Calculated properties

Formula  System  Method  Remark  Result
amorphous In-Ga-Zn-O (In:Ga:Zn = 10:1:1)  O atom (bonded to 3 In; 3.18 Å from the defect) at an O vacancy holding one H (charge +1; as H on metal; the missing O was bonded to 1 In, 1 Ga and 1 Zn; nearest metals Ga at 1.8 Å, Zn at 2.0 Å, In at 2.2 Å, In at 3.3 Å and In at 3.7 Å)  r²SCAN  such values missed their lab check; a learned potential made the glass; the structure isn't a minimum in HSE06; the sign means little, as η is near 1  ¹⁷O QCC (C_Q) 4.39 MHz; quadrupolar asymmetry 0.98
non-crystalline In-Zn oxide of metal composition In:Zn = 1:5  O atom (bonded to 2 In and 2 Zn; 3.06 Å from the defect) at interstitial H (charge +1; as a hydroxyl; nearest metals Zn at 2.3 Å, Zn at 2.4 Å, In at 2.5 Å, In at 2.7 Å and Zn at 2.9 Å)  LAK on r²SCAN geometries  such values missed their lab check; a learned potential made the glass  ¹⁷O QCC (C_Q) 3.79 MHz
amorphous In-Ga-Zn-O (In:Ga:Zn = 5:1:6)  O atom (bonded to 3 In and 1 Zn; 3.80 Å from the defect) at interstitial H (charge +1; as a hydroxyl; nearest metals In at 2.4 Å, Zn at 2.5 Å, In at 2.6 Å, In at 2.7 Å and In at 3.0 Å)  LAK on r²SCAN geometries  such values missed their lab check; a learned potential made the glass  ¹⁷O QCC (C_Q) 2.94 MHz
non-crystalline In-Zn oxide of metal composition In:Zn = 2:1  O atom (bonded to 4 In; 3.00 Å from the defect) at interstitial H (charge -1; as a hydroxyl; nearest metals In at 2.6 Å, In at 2.8 Å, In at 2.8 Å, In at 2.8 Å and In at 3.2 Å)  LAK on r²SCAN geometries  such values missed their lab check; a learned potential made the glass; it may ionize in a larger cell; metals trap two of the electrons, and in HSE06 such forms are almost never as stable as charge +1; includes a lasting rearrangement of the glass  ¹⁷O QCC (C_Q) 1.78 MHz
amorphous In-Ga-Zn-O (In:Ga:Zn = 3:1:1)  O atom (bonded to 3 In and 1 Ga; to 3 In without the defect; 3.43 Å from the defect) at interstitial H (charge -1; as a hydroxyl; nearest metals Zn at 2.4 Å, Zn at 2.7 Å, In at 2.7 Å, In at 2.9 Å and In at 2.9 Å)  LAK on r²SCAN geometries  such values missed their lab check; a learned potential made the glass; metals trap two of the electrons, and in HSE06 such forms are almost never as stable as charge +1; includes a lasting rearrangement of the glass  ¹⁷O QCC (C_Q) 2.62 MHz
non-crystalline Ga-Zn oxide of metal composition Ga:Zn = 1:2  O atom (neighbours Ga at 1.91 Å (which has 4 O), Zn at 1.94 Å (4 O), Zn at 1.99 Å (3 O), Zn at 2.04 Å (4 O); 2.54 Å from the defect) at interstitial H (charge -1; as H on metal; nearest metals Zn at 1.7 Å, Zn at 1.7 Å, Zn at 2.6 Å, Ga at 2.7 Å and Zn at 2.7 Å)  HSE06 on r²SCAN geometries  such values missed their lab check; a learned potential made the glass; usually not the lowest form at this charge  ¹⁷O QCC (C_Q) 2.22 MHz; quadrupolar asymmetry 0.56
non-crystalline Ga-Zn oxide of metal composition Ga:Zn = 2:1  O atom (bonded to 2 Ga and 1 Zn at 1.80 to 1.96 Å), defect-free quenched configuration #7  LAK on r²SCAN geometries  such values missed their lab check; a learned potential made the glass  ¹⁷O QCC (C_Q) 4.01 MHz
non-crystalline In-Zn oxide of metal composition In:Zn = 5:1  O atom (neighbours In at 2.06 Å (which has 5 O), In at 2.09 Å (4 O), In at 2.10 Å (5 O); 2.63 Å from the defect) at interstitial H (charge -1; as H on metal; nearest metals Zn at 1.8 Å, In at 2.0 Å, In at 3.3 Å, In at 3.3 Å and In at 3.4 Å)  LAK on r²SCAN geometries  such values missed their lab check; a learned potential made the glass; usually not the lowest form at this charge  ¹⁷O QCC (C_Q) 4.19 MHz; quadrupolar asymmetry 0.15
InGaZnO4 with an amorphous structure  O atom (bonded to 2 In and 1 Zn; 3.52 Å from the defect) at an O vacancy with one H 3.5 Å away (charge -1; as H on metal; the missing O was bonded to 3 In and 1 Zn; the metals nearest to the vacant site are Zn at 1.5 Å, Zn at 1.7 Å, Zn at 1.8 Å, Zn at 2.4 Å and Zn at 3.2 Å)  r²SCAN  such values missed their lab check; a learned potential made the glass; metals trap two of the electrons, and in HSE06 such forms are almost never as stable as charge +1; includes a lasting rearrangement of the glass  ¹⁷O QCC (C_Q) 4.72 MHz; quadrupolar asymmetry 0.62
amorphous In-Ga oxide (In:Ga = 1:5)  O atom (bonded to 3 Ga at 1.86 to 2.09 Å), defect-free, quenched sample 4  LAK on r²SCAN geometries  such values missed their lab check; a learned potential made the glass  ¹⁷O QCC (C_Q) 6.68 MHz
amorphous In-Ga-Zn-O (In:Ga:Zn = 2:1:3)  O atom (bonded to 1 In, 1 Ga and 2 Zn; 3.44 Å from the defect) at interstitial H (charge -1; as a hydroxyl; nearest metals Zn at 2.3 Å, Zn at 2.3 Å, Zn at 2.5 Å, Zn at 2.6 Å and Zn at 2.8 Å)  LAK on r²SCAN geometries  such values missed their lab check; a learned potential made the glass; metals trap two of the electrons, and in HSE06 such forms are almost never as stable as charge +1; includes a lasting rearrangement of the glass  ¹⁷O QCC (C_Q) 2.13 MHz
non-crystalline In-Ga oxide of metal composition In:Ga = 1:1  O atom (bonded to 4 In; to 3 In without the defect; 2.80 Å from the defect) at an O vacancy holding one H (charge +1; as H on metal; the missing O was bonded to 3 In and 1 Ga; nearest metals In at 2.5 Å, In at 2.5 Å, In at 2.7 Å, Ga at 2.7 Å and In at 3.0 Å)  HSE06 on r²SCAN geometries  such values missed their lab check; a learned potential made the glass; includes a lasting rearrangement of the glass; the sign means little, as η is near 1  ¹⁷O QCC (C_Q) -2.63 MHz
amorphous In-Ga-Zn-O (In:Ga:Zn = 1:4:1)  O atom (neighbours Ga at 1.91 Å (which has 4 O), Ga at 1.94 Å (5 O), Ga at 2.04 Å (5 O), In at 2.51 Å (6 O); 2.64 Å from the defect) at an O vacancy holding one H (charge +1; as H on metal; the missing O was bonded to 2 Ga; nearest metals Ga at 1.8 Å, Ga at 2.4 Å, Zn at 2.7 Å, Ga at 2.9 Å and Zn at 3.0 Å)  r²SCAN  such values missed their lab check; a learned potential made the glass  ¹⁷O QCC (C_Q) 3.88 MHz; quadrupolar asymmetry 0.78
non-crystalline In-Ga oxide of metal composition In:Ga = 1:2  O atom (bonded to 2 In and 1 Ga at 1.83 to 2.20 Å), defect-free quenched configuration #3  LAK on r²SCAN geometries  such values missed their lab check; a learned potential made the glass  ¹⁷O QCC (C_Q) 4.82 MHz
non-crystalline In-Zn oxide of metal composition In:Zn = 1:1  O atom (bonded to 3 In and 1 Zn; 3.04 Å from the defect) at an O vacancy holding two H (charge 0; as two H on metals; the missing O was bonded to 2 In and 2 Zn; nearest metals Zn at 2.0 Å, In at 2.1 Å, Zn at 2.5 Å, In at 2.7 Å and In at 3.4 Å)  r²SCAN  such values missed their lab check; a learned potential made the glass; the structure isn't a minimum in HSE06  ¹⁷O QCC (C_Q) -2.05 MHz; quadrupolar asymmetry 0.45
amorphous In-Ga-Zn oxide (In:Ga:Zn = 3:2:1)  O atom (bonded to 2 In and 1 Ga; 3.15 Å from the defect) at an O vacancy (charge 0; the missing O was bonded to 3 In and 1 Ga; nearest metals In at 1.9 Å, In at 2.1 Å, In at 2.4 Å, Ga at 2.4 Å and Ga at 3.7 Å)  r²SCAN  such values missed their lab check; a learned potential made the glass; it may ionize in a larger cell  ¹⁷O QCC (C_Q) 4.99 MHz; quadrupolar asymmetry 0.60
amorphous In-Ga-Zn-O (In:Ga:Zn = 1:2:1)  O atom (bonded to 2 Ga and 1 Zn; 2.89 Å from the defect) at an O vacancy (charge 0; the missing O was bonded to 1 In and 2 Ga; nearest metals Ga at 1.4 Å, Ga at 1.5 Å, In at 3.3 Å, In at 3.4 Å and Ga at 3.5 Å)  HSE06 on r²SCAN geometries  such values missed their lab check; a learned potential made the glass; includes a lasting rearrangement of the glass  ¹⁷O QCC (C_Q) 5.65 MHz
amorphous In-Ga-Zn-O (In:Ga:Zn = 2:3:1)  O atom (bonded to 1 In and 2 Ga; 2.82 Å from the defect) at an O vacancy with one H 3.4 Å away (charge -1; as H on metal; the missing O was bonded to 2 In, 1 Ga and 1 Zn; the metals nearest to the vacant site are In at 1.5 Å, In at 1.8 Å, In at 2.6 Å, In at 2.8 Å and Ga at 3.4 Å)  HSE06 on r²SCAN geometries  such values missed their lab check; a learned potential made the glass; metals trap two of the electrons, and in HSE06 such forms are almost never as stable as charge +1  ¹⁷O QCC (C_Q) 5.03 MHz
In2O3 with an amorphous structure  O atom (bonded to 4 In; to 3 In without the defect; 2.72 Å from the defect) at an O vacancy (charge 0; the missing O was bonded to 3 In; nearest metals In at 1.9 Å, In at 2.0 Å, In at 2.3 Å, In at 2.5 Å and In at 3.4 Å)  LAK on r²SCAN geometries  such values missed their lab check; a learned potential made the glass; it may ionize in a larger cell; includes a lasting rearrangement of the glass  ¹⁷O QCC (C_Q) 3.65 MHz
non-crystalline In-Ga oxide of metal composition In:Ga = 3:1  O atom (bonded to 3 In; 3.00 Å from the defect) at an O vacancy with one H 3.7 Å away (charge -1; as H on metal; the missing O was bonded to 2 In and 1 Ga; the metals nearest to the vacant site are In at 2.0 Å, In at 2.0 Å, In at 3.4 Å, In at 3.4 Å and In at 3.5 Å)  LAK on r²SCAN geometries  such values missed their lab check; a learned potential made the glass; metals trap two of the electrons, and in HSE06 such forms are almost never as stable as charge +1  ¹⁷O QCC (C_Q) 3.69 MHz
amorphous Ga-Zn oxide (Ga:Zn = 1:1)  O atom (bonded to 2 Ga and 1 Zn; 3.04 Å from the defect) at an O vacancy (charge 0; the missing O was bonded to 1 Ga and 2 Zn; nearest metals Ga at 1.5 Å, Zn at 1.6 Å, Zn at 1.8 Å, Zn at 2.9 Å and Zn at 3.8 Å)  HSE06 on r²SCAN geometries  such values missed their lab check; a learned potential made the glass  ¹⁷O QCC (C_Q) 5.04 MHz
non-crystalline In-Zn oxide of metal composition In:Zn = 1:3  O atom (bonded to 3 Zn at 1.88 to 1.96 Å), defect-free quenched configuration #5  LAK on r²SCAN geometries  such values missed their lab check; a learned potential made the glass  ¹⁷O QCC (C_Q) 3.25 MHz
non-crystalline Ga-Zn oxide of metal composition Ga:Zn = 5:1  O atom (bonded to 3 Ga at 1.85 to 2.06 Å), defect-free quenched configuration #5  r²SCAN with semicore states  such values missed their lab check; a learned potential made the glass  ¹⁷O QCC (C_Q) 4.92 MHz
amorphous In-Ga-Zn oxide (In:Ga:Zn = 4:1:1)  O atom (bonded to 1 In and 2 Ga; to 2 In and 2 Ga without the defect; 3.87 Å from the defect) at an O vacancy (charge +2; the missing O was bonded to 2 In and 1 Ga; nearest metals Ga at 2.2 Å, In at 2.3 Å, In at 2.4 Å, Zn at 3.0 Å and In at 3.0 Å)  LAK on r²SCAN geometries  such values missed their lab check; a learned potential made the glass; includes a lasting rearrangement of the glass  ¹⁷O QCC (C_Q) 5.62 MHz
amorphous In-Ga-Zn-O (In:Ga:Zn = 2:1:1)  O atom (bonded to 2 In and 2 Zn; 3.28 Å from the defect) at interstitial H (charge -1; as H on metal; nearest metals In at 1.8 Å, In at 2.7 Å, Zn at 2.8 Å, Zn at 2.9 Å and Zn at 3.5 Å)  HSE06 on r²SCAN geometries  such values missed their lab check; a learned potential made the glass; usually not the lowest form at this charge  ¹⁷O QCC (C_Q) 4.49 MHz
amorphous In-Ga-Zn oxide (In:Ga:Zn = 1:1:4)  O atom (neighbours Ga at 1.85 Å (which has 4 O), Zn at 1.97 Å (3 O), In at 2.10 Å (5 O); 2.73 Å from the defect) at an O vacancy holding one H (charge +1; as H on metal; the missing O was bonded to 1 In and 2 Zn; nearest metals Zn at 1.7 Å, Zn at 1.7 Å, Zn at 2.8 Å, In at 3.0 Å and In at 3.3 Å)  LAK on r²SCAN geometries  such values missed their lab check; a learned potential made the glass; includes a lasting rearrangement of the glass  ¹⁷O QCC (C_Q) 3.97 MHz; quadrupolar asymmetry 0.79
amorphous In-Ga-Zn oxide (In:Ga:Zn = 1:1:2)  O atom (bonded to 2 In, 1 Ga and 1 Zn at 1.90 to 2.25 Å), defect-free, quenched sample 7  LAK on r²SCAN geometries  such values missed their lab check; a learned potential made the glass  ¹⁷O QCC (C_Q) -2.01 MHz